DFT results

Q: What does transition-state theory on HSE06-D3(BJ)//r2SCAN+rVV10 give for the reaction O-H* + Hf(MeCp)2Me(OMe) → O-Hf(MeCp)2Me* + MeOH (Hf(MeCp)2Me(OMe) = methoxo(methyl)bis(methylcyclopentadienyl)hafnium) at a full inhibitor layer of trimethoxy(propyl)silane (bound by Si(nPr)(OMe)3 + H* → SiC5H13O2* + CH4O; 2.8 per nm²) on amorphous SiO2 with 4.1 OH per nm² (1.45 nm² cell, gas at 10 Pa) (remark: not checked against measurements; from a constrained structure, not a true saddle; one patch of a glass that a learned potential made; the slab has a lower form; with estimated vibrations)?
A: The log10 of the forward rate constant from the adsorbed state (s⁻¹) at 250 °C is -33.3.

Task: estimate the transition-state theory on rev-vdW-DF2//r2SCAN+rVV10 result for the reaction O-[C4H12NSi]* + Hf(MeCp)2Me2 → O-Hf(MeCp)2Me* + [C4H12NSi]Me (Hf(MeCp)2Me2 = dimethylbis(methylcyclopentadienyl)hafnium) at a full inhibitor layer of bis(dimethylamino)dimethylsilane (bound by SiMe2(NMe2)2 + H* → SiC4H12N* + C2H7N; 1.7 per nm²), less one molecule per cell, on amorphous HfO2 with 6.7 OH per nm² (1.19 nm² cell, gas at 10 Pa) (remark: not checked against measurements; an unconfirmed saddle; one patch of a glass that a learned potential made; other bonds change too; with estimated vibrations).
Answer: log10 of the forward rate constant from the adsorbed state (s⁻¹) at 250 °C -16.1

Task: estimate the transition-state theory on optB88-vdW//r2SCAN+rVV10 result for the reaction Mo(cht)(CO)3 → Mo(cht)(CO)2* + CO (Mo(cht)(CO)3 = tricarbonyl(cycloheptatriene)molybdenum) at a full inhibitor layer of acetylacetone (enol) (bound by Hacac + OH* → C5H7O2* + H2O; 3.6 per nm²) on amorphous Al2O3 with 7.2 OH per nm² (1.11 nm² cell, gas at 10 Pa) (remark: not checked against measurements; a surface atom is drawn up, over an unknown barrier; an unconfirmed saddle; one patch of a glass that a learned potential made; the slab has a lower form; with estimated vibrations).
Answer: log10 of the forward rate constant from the adsorbed state (s⁻¹) at 250 °C -12.7

Q: What does transition-state theory on rev-vdW-DF2//r2SCAN+rVV10 give for the reaction [C6H6N]* + WF6 → F* + [C6H6N]WF5 at a full inhibitor layer of aniline (bound by aniline → C6H6N* + ½ H2; 4.5 per nm²) on clean (100) surface of TiN (1.78 nm² cell, gas at 10 Pa) (remark: not checked against measurements; from a constrained structure, not a true saddle; other bonds change too; the top may be a constrained point on the way into the layer; with estimated vibrations)?
A: The log10 of the forward rate constant from the adsorbed state (s⁻¹) at 400 °C is -2.9.

Q: What does transition-state theory on rev-vdW-DF2//r2SCAN+rVV10 give for the reaction [C4H9S]* + Ru(tmm)(CO)3 → [C4H9S]Ru(tmm)(CO)2* + CO (Ru(tmm)(CO)3 = tricarbonyl(trimethylenemethane)ruthenium) at a full inhibitor layer of butanethiol (bound by BuSH → C4H9S* + ½ H2; 5.4 per nm²) on bare Pt(111) (1.67 nm² cell, gas at 10 Pa) (remark: not checked against measurements; from a constrained structure, not a true saddle; with estimated vibrations)?
A: The log10 of the forward rate constant from the adsorbed state (s⁻¹) at 250 °C is -38.4.

Q: What does transition-state theory on HSE06-D3(BJ)//r2SCAN+rVV10 give for the reaction [C5H7O2]* + Ru(EtCp)2 → EtCp* + [C5H7O2]Ru(EtCp) (Ru(EtCp)2 = bis(ethylcyclopentadienyl)ruthenium) at a full inhibitor layer of acetylacetone (enol) (bound by Hacac + NH2* → C5H7O2* + NH3; 3.4 per nm²), less one molecule per cell, on amorphous Si3N4 with 4.3 NH2 and 4.3 NH per nm² (1.16 nm² cell, gas at 10 Pa) (remark: not checked against measurements; from a constrained structure, not a true saddle; its edge-sharing tetrahedra may be unusually reactive; one patch of a glass that a learned potential made; the slab has a lower form; with estimated vibrations)?
A: The log10 of the forward rate constant from the adsorbed state (s⁻¹) at 250 °C is -53.6.

Task: estimate the transition-state theory on optB88-vdW//r2SCAN+rVV10 result for the reaction [C4H7O]* + Ru(tmm)(CO)3 → [C4H7O]Ru(tmm)(CO)2* + CO (Ru(tmm)(CO)3 = tricarbonyl(trimethylenemethane)ruthenium) at a full inhibitor layer of butanal (bound by butanal → C4H7O* + ½ H2; 5.9 per nm²), less one molecule per cell, on clean Mo(110) (1.54 nm² cell, gas at 10 Pa) (remark: not checked against measurements; from a constrained structure, not a true saddle; with estimated vibrations).
Answer: log10 of the forward rate constant from the adsorbed state (s⁻¹) at 250 °C -12.9

Task: estimate the transition-state theory on ωB97M-V//r2SCAN+rVV10 result for the reaction O-[C3H9Si]* + Zr(NMe2)4 → O-Zr(NMe2)3* + [C3H9Si]NMe2 (Zr(NMe2)4 = tetrakis(dimethylamido)zirconium) at a full inhibitor layer of (dimethylamino)trimethylsilane (bound by SiMe3(NMe2) + H* → SiC3H9* + C2H7N; 3.0 per nm²), less one molecule per cell, on hydroxylated monoclinic ZrO2 (-111) surface with a bridging OH density of 4.5 nm⁻² (1.33 nm² cell, gas at 10 Pa) (remark: not checked against measurements; from a constrained structure, not a true saddle; the top may be a constrained point on the way into the layer; with estimated vibrations).
Answer: log10 of the forward rate constant from the adsorbed state (s⁻¹) at 250 °C -3.1

Task: estimate the transition-state theory on optB88-vdW//r2SCAN+rVV10 result for the reaction [C4H12NSi]* + Ta(NMe2)5 → NMe2* + [C4H12NSi]Ta(NMe2)4* (Ta(NMe2)5 = pentakis(dimethylamido)tantalum) at a full inhibitor layer of bis(dimethylamino)dimethylsilane (bound by SiMe2(NMe2)2 → SiC4H12N* + C2H6N*; 1.3 per nm²) on clean W(110) (1.48 nm² cell, gas at 10 Pa) (remark: not checked against measurements; from a constrained structure, not a true saddle; with estimated vibrations).
Answer: log10 of the forward rate constant from the adsorbed state (s⁻¹) at 250 °C -33.1

Task: estimate the transition-state theory on optB88-vdW//r2SCAN+rVV10 result for the reaction [C3H7Cl2Si]* + HfCp(NMe2)3 → NMe2* + [C3H7Cl2Si]Hf(C5H5)(NMe2)2* (HfCp(NMe2)3 = (cyclopentadienyl)tris(dimethylamido)hafnium) at a full inhibitor layer of trichloro(propyl)silane (bound by Si(nPr)Cl3 → SiC3H7Cl2* + Cl*; 2.0 per nm²) on bare Cu(111) (1.48 nm² cell, gas at 10 Pa) (remark: not checked against measurements; an unconfirmed saddle; with estimated vibrations).
Answer: log10 of the forward rate constant from the adsorbed state (s⁻¹) at 250 °C -1.0

Task: estimate the transition-state theory on rev-vdW-DF2//r2SCAN+rVV10 result for the reaction Hf(OtBu)4 → Hf(OtBu)3* + OtBu* (Hf(OtBu)4 = tetrakis(tert-butoxo)hafnium) at a full inhibitor layer of butylphosphonic acid (bound by BuPO3H2 → PC4H10O3* + ½ H2; 5.7 per nm²) on clean Ru(0001) (1.57 nm² cell, gas at 10 Pa) (remark: not checked against measurements; a surface atom is drawn up, over an unknown barrier; from a constrained structure, not a true saddle; the reference layer relaxed to a lower form; with estimated vibrations).
Answer: log10 of the forward rate constant from the adsorbed state (s⁻¹) at 250 °C -57.9

Task: estimate the transition-state theory on rev-vdW-DF2//r2SCAN+rVV10 result for the reaction HfCp(OMe)3 → Hf(C5H5)(OMe)2* + OMe* (HfCp(OMe)3 = (cyclopentadienyl)trimethoxohafnium) on amorphous Ta2O5 with 4.7 OH per 100 Å² of surface (1.27 nm² cell, gas at 10 Pa) (remark: this method missed its lab check on sticking probabilities; crowded by its periodic images; includes a rearrangement of the surface; one patch of a glass that a learned potential made; the saddle may be that of another motion; the slab has a lower form; with estimated vibrations).
Answer: log10 of the forward rate constant from the adsorbed state (s⁻¹) at 250 °C 9.9

Task: estimate the transition-state theory on optB88-vdW//r2SCAN+rVV10 result for the reaction RuCpEt(CO)2 → Ru(C5H5)(CO)2* + Et* (RuCpEt(CO)2 = dicarbonyl(cyclopentadienyl)(ethyl)ruthenium) on Cu2O(100) with 5.6×10¹⁴ cm⁻² bridging OH (copper native oxide model) (1.43 nm² cell, gas at 10 Pa) (remark: r2SCAN+rVV10 missed its lab check on sticking probabilities; the saddle covers only part of the step; with estimated vibrations).
Answer: log10 of the forward rate constant from the adsorbed state (s⁻¹) at 250 °C 0.3

Task: estimate the transition-state theory on optB88-vdW//r2SCAN+rVV10 result for the reaction CoCp2 → Co(C5H5)* + C5H5* (CoCp2 = bis(cyclopentadienyl)cobalt) at a full inhibitor layer of bis(dimethylamino)dimethylsilane (bound by SiMe2(NMe2)2 → SiC6H17N2* + ½ H2; 0.7 per nm²) on bare Co(0001) (1.47 nm² cell, gas at 10 Pa) (remark: not checked against measurements; from a constrained structure, not a true saddle; the inhibitors move aside, over an unknown barrier; with estimated vibrations).
Answer: log10 of the forward rate constant from the adsorbed state (s⁻¹) at 250 °C 0.1